DFT results

formula; space group; system; theory; surface energy [J/m2]
BaMn2Ge2; I4/mmm; (100) surface, 6.0 Å film; PBEsol; 1.15